formula & symmetry & system & functional & remark & result \\
\hline
polar orthorhombic (Pca21) HfO2 with Sc on 6.25% of the cation sites and compensating vacancies on 1.56% of the O sites & - & stress-free, one quasi-random Hf30Sc2O63 cell & HSE06 & - & direction-averaged clamped-strain static permittivity 20.6; static dielectric constant along the long a axis at fixed strain 18.2; static dielectric constant along b at fixed strain 21.9; static dielectric tensor component ε$_{33}$ at fixed strain, with 3 along the polar axis c 21.8 \\
wurtzite Al0.75Sc0.25N with Zr on 18.8% of the cation sites and compensating vacancies on 6.25% of the cation sites & - & stress-free, one quasi-random Al24Sc12Zr9N48 cell & r2SCAN & the same calculation in r2SCAN+rVV10 missed its lab check & electromechanical coupling coefficient k_t² 28.6 % \\
Sr/W co-substituted ZrO$_{2}$ (monoclinic, P21/c) with cation fractions of 3.12% and 3.12%, respectively & - & stress-free, Zr$_{30}$SrWO$_{64}$ SQS supercell, one configuration & r²SCAN+rVV10 & - & mean atomic charge of Sr from Bader analysis 1.58 e; mean atomic charge of Zr from Bader analysis 2.68 e; mean atomic charge of W from Bader analysis 3.13 e; mean atomic charge of O from Bader analysis -1.33 e \\
polar orthorhombic (Pca2_1) HfO$_{2}$, Al on 12.5% of cation sites, Ce on 6.25% of cation sites, compensating O vacancies on 3.12% of O sites & - & stress-free, Hf$_{26}$Al$_{4}$Ce$_{2}$O$_{62}$ SQS supercell, one configuration & LDA & not checked against measurements & calculated energy band gap (counting any defect levels) 1.64 eV \\
the gas-phase reaction SnF4 + H2S → SnF3(SH) + HF & - & - & CCSD(T)//PBE0-D3(BJ) & not checked against measurements; the barrier from the reactants' complex may be much higher & ΔH‡ (298 K), one step, relative to separated reactants 18.9 kJ mol⁻¹ \\
amorphous InGaZnO$_{4}$ cooled from the melt at 270 K/ps & - & In atom (bonded to 6 O; 3.53 Å from the defect) at an O vacancy holding one H (charge +1; as H on metal; the missing O was bonded to 1 In, 1 Ga and 2 Zn; nearest metals Ga at 1.9 Å, Zn at 2.4 Å, Zn at 2.5 Å, In at 2.8 Å and Ga at 3.3 Å) & r2SCAN & such values missed their lab check, which had only other elements; a learned potential made the glass & QCC C_Q for In-115 181 MHz; electric field gradient asymmetry parameter 0.85 \\
ZnO & P6$_{3}$mc & hexagonal wurtzite, shear plane (11-22), shear direction [11-2-3], cell otherwise free to deform & r2SCAN & not checked against measurements & γ$_{eng}$ at τ$_{peak}$ 15.9 % \\
an O vacancy with added H near the interface of amorphous SiO2 on amorphous InGaZnO4 & - & 1.3 Å into the amorphous InGaZnO4 from interface 1 & HSE06 & one site in one model; the passivant doesn't stay bonded at the defect; includes a wider rearrangement of the stack; not checked against measurements & E$_{bind}$ of H (isolated-atom reference, positive = stable against loss of the atom), same charge +1 with and without the atom 3.58 eV \\